{"compound": "amorphous InGaZnO4 (cooled at 270 K/ps)", "system": "O atom (neighbours Ga at 1.88 Å (which has 5 O), In at 2.15 Å (5 O), Ga at 2.15 Å (5 O); 2.63 Å from the defect) at an O vacancy holding one H (charge +1; as H on metal; the missing O was bonded to 1 In, 1 Ga and 2 Zn; nearest metals Ga at 1.9 Å, In at 2.2 Å, Zn at 2.3 Å, Zn at 2.5 Å and Zn at 3.6 Å)", "method": "HSE06 on r2SCAN geometries", "remark": "such values missed their lab check; a learned potential made the glass; includes a lasting rearrangement of the glass", "quadrupole coupling C_Q of ¹⁷O [MHz]": 5.22, "field-gradient asymmetry η": 0.38}